Formula & Case & Theory & Remark & Result \\
\hline
atomic F on CN-precovered Ru(0001) (3.9 CN/nm²) & supercell area of 1.02 nm² & optB88-vdW//rev-vdW-DF2 & the same calculation in rev-vdW-DF2 missed its lab check on clean surfaces & adsorption energy E$_{ads}$ (negative = bound) -4.01 eV; change in adsorption energy relative to the clean surface (positive = weaker binding) 0.25 eV \\
SiH3CH3 adsorbed on Si-terminated NiSi2(111) precovered with 9.5 Cl per nm² & 1.15 nm² cell & rev-vdW-DF2 & this method missed its lab check on clean surfaces; the surface itself rearranges & adsorption energy E$_{ads}$ (negative = bound) -0.24 eV; change in adsorption energy relative to the clean surface (positive = weaker binding) 0.04 eV \\
CH$_3$OH adsorbate on Rh(211) with an existing adlayer of 1.7 C5H4Me per nm² & supercell area of 1.78 nm² & rev-vdW-DF2 & this method missed its lab check on clean surfaces; the layer has a lower arrangement that the search missed & adsorption energy E$_{ads}$ (negative = bound) -0.80 eV \\
W(CO)6 adsorbed on bare Pt(111) & coverage 0.94 per nm², intact & r²SCAN+rVV10 & this method missed its lab check; the program warned about an electronic state; at best metastable, as a reacted form is lower in r2SCAN+rVV10 & adsorption energy (negative if bound) -2.79 eV \\
CH3 adsorbed on Al-terminated γ-TiAl(110) precovered with 15.3 Al per nm² & supercell area of 1.37 nm² & optB88-vdW//rev-vdW-DF2 & the same calculation in rev-vdW-DF2 missed its lab check on clean surfaces & adsorption energy E$_{ads}$ (negative = bound) -2.65 eV; change in adsorption energy relative to the clean surface (positive = weaker binding) -0.77 eV \\
Hf(CH3O)(MeCp)2(CH3) adsorbed on Si-terminated HfSi(210) (axes b < c < a) & - & r²SCAN+rVV10//rev-vdW-DF2 & the same calculation in rev-vdW-DF2 missed its lab check & adsorption energy E$_{ads}$ (negative = bound) -2.08 eV; formation energy relative to Hf(s), CH$_4$(g), H$_2$O(g) and H$_2$(g) 10.71 eV \\
CH$_3$ adsorbed on Al/Ni-terminated NiAl(110) precovered with 1.2 iPr-dad per nm² & 1.64 nm² cell, iPr-dad: 1,4-diisopropyl-1,4-diazabutadiene & rev-vdW-DF2 & this method missed its lab check on clean surfaces & adsorption energy E$_{ads}$ (negative = bound) -1.69 eV \\
acetic acid adsorbed on GaAs(100)-(2×2), ending in As dimers with one H each & 0.78 intact molecules per nm² & RPBE-D3//r²SCAN+rVV10 & not checked against measurements & adsorption energy (negative if bound) -0.47 eV \\